{"formula": "Sc3InN4", "sg": "R-3m, No. 166", "case": "(11-20) slab, 8.0 Å thick film", "xc": "PBEsol", "average nearest-neighbor distance [angstrom]": 2.138, "film thickness (nucleus to nucleus) [angstrom]": 6.505, "closest atom–atom distance [angstrom]": 2.045}
{"formula": "SnGeO4", "sg": "I-4m2, No. 119", "case": "(100) slab, 3.9 Å thick film", "xc": "r2SCAN", "average nearest-neighbor distance [angstrom]": 1.860, "film thickness (nucleus to nucleus) [angstrom]": 2.514, "closest atom–atom distance [angstrom]": 1.774}
{"formula": "Ni2GeSi", "sg": "P21/m, No. 11", "case": "(010) slab, 5.1 Å thick film", "xc": "PBE", "average nearest-neighbor distance [angstrom]": 2.281, "film thickness (nucleus to nucleus) [angstrom]": 3.432, "closest atom–atom distance [angstrom]": 2.251}
{"formula": "HfTiN", "sg": "Cmmm", "case": "(100) surface, 10.4 Å film", "xc": "PBEsol", "average nearest-neighbor distance [angstrom]": 2.106, "film thickness (nucleus to nucleus) [angstrom]": 9.447, "closest atom–atom distance [angstrom]": 2.002}
{"formula": "Ga3PAsSb", "sg": "P3m1", "case": "(11-20) surface, 4.1 Å film", "xc": "PBEsol", "average nearest-neighbor distance [angstrom]": 2.389, "film thickness (nucleus to nucleus) [angstrom]": 2.997, "closest atom–atom distance [angstrom]": 2.290}
{"formula": "YbSi", "case": "(001) slab, thickness ≈ 8 Å, As substituted for the outermost Si", "xc": "PBEsol", "average nearest-neighbor distance [angstrom]": 2.714, "thickness d from the bottommost to the topmost atom [angstrom]": 5.841, "substituent–host NN distance in the slab [angstrom]": 2.438}
{"formula": "MgSiN2", "sg": "R3m, No. 160", "case": "(11-20) slab, 7.7 Å thick film", "xc": "PBEsol", "average nearest-neighbor distance [angstrom]": 1.771, "film thickness (nucleus to nucleus) [angstrom]": 6.750, "closest atom–atom distance [angstrom]": 1.629}
{"formula": "MgCdS2", "sg": "R3m, No. 160", "case": "(11-20) slab, 6.1 Å thick film", "xc": "r2SCAN", "average nearest-neighbor distance [angstrom]": 2.415, "film thickness (nucleus to nucleus) [angstrom]": 4.419, "closest atom–atom distance [angstrom]": 2.367}